According to r2SCAN meta-GGA, VSe in Pnma (no spin) has an E_form of -0.7 eV per atom.
According to r2SCAN meta-GGA, Sc3Sb2Te in Immm has an E_form of -1.2 eV per atom.
According to r2SCAN meta-GGA, Pd4CuGa in C2/m has an E_form of -0.4 eV per atom.
According to r2SCAN meta-GGA, Pb2Lu2O7 in Fd-3m has an E_form of -2.3 eV per atom.
At the r2SCAN+D4 level, LiC6O5N2H5 in P21/m shows an E_form of -0.7 eV per atom.
At the r2SCAN meta-GGA level, Cu12PdO4(PO4)3 in Cm shows an E_form of -1.1 eV per atom.
At the r2SCAN meta-GGA level, Ho2Rh3Ga in P-3m1 shows an E_form of -0.9 eV per atom.
At the r2SCAN meta-GGA level, LaNi3B in Imma shows an E_form of -0.4 eV per atom.
According to DFT (PBEsol), Sc7Ga2Te2 in Imm2 has an E_form of -0.7 eV per atom.
At the r2SCAN meta-GGA level, FeCoGa in P-3m1 shows an E_form of -0.1 eV per atom.
According to r2SCAN+rVV10, AgHg2AlSe4 in I-42m has an E_form of -0.5 eV per atom.
At the r2SCAN meta-GGA level, Zr3CuN in Cmcm shows an E_form of -0.9 eV per atom.
At the r2SCAN meta-GGA level, BiAsS3 in Pnma shows an E_form of -0.2 eV per atom.
According to HSE06 hybrid DFT, Zn7Ni8CrO16 in C2/m has an E_form of -1.5 eV per atom.
At the DFT (PBEsol) level, Ta3B2 in P4/mbm shows an E_form of -0.7 eV per atom.
At the r2SCAN meta-GGA level, Ti63Ga in Fmm2 shows an E_form of 0.0 eV per atom.
At the DFT (PBEsol) level, HfNbC2 in R-3m shows an E_form of -0.8 eV per atom.
At the r2SCAN+rVV10 level, Cr15Ta16PoO88 in R3m shows an E_form of -2.3 eV per atom.
According to r2SCAN meta-GGA, TiPd5Si in P4/mmm has an E_form of -0.7 eV per atom.
According to r2SCAN meta-GGA, Fe7Al12 in P-1 has an E_form of -0.2 eV per atom.
According to r2SCAN meta-GGA, CaBe2Ge2-type LaNi2As2 has an E_form of -0.9 eV per atom.
At the r2SCANh level, BaSnO2 in P21/c shows an E_form of -2.2 eV per atom.
According to HSE06 hybrid DFT, Cu6TaVS8 in P-4m2 has an E_form of -0.7 eV per atom.
According to r2SCAN meta-GGA, Ti2TaPt5 in P4/mmm has an E_form of -0.9 eV per atom.